When cubic TiAl2 (Fm-3m) is calculated with DFT-LDA, the wavenumber of the lowest-lying optical phonon at the Brillouin zone centre (negative if imaginary) is 242.7 cm^-1. We ran PBE0@PBE on orthorhombic CaMgF4 (Pmn21) and found that its computed bandgap is 9.3 eV. We ran DFT (PBEsol) on tetragonal HfGeO4 (P-4m2) (remark: doubtful) and found that its hole effective mass (harmonic mean over directions) is 1.544 mₑ. We ran AM05 on B2 TaRu and found that its D(E) averaged from about 0.2 eV below to about 0.2 eV above E_F is 1.522 states/eV per atom and its Fermi velocity averaged over the Fermi surface is 3.506 10⁵ m/s. We ran DFT (r2SCAN) on rhombohedral Hf2Zr3CN4 (R-3m) and found that its average volume per atom is 12 Å³ per atom. We ran PET-MAD-S 1.6 (machine-learned potential) on a sheet of ZrSSe (remark: without LO-TO splitting) and found that its highest Γ-point phonon frequency is 330 cm^-1. We ran DFT (r2SCAN) on Zr3Si3N8 (P-6) and found that its electron effective mass m* is 0.48 mₑ. We ran MACE-MPA-0 (machine-learned potential) on rhombohedral HfNb2TiSi4 (R3m) and found that its ΔH_f is -0.4 eV per atom.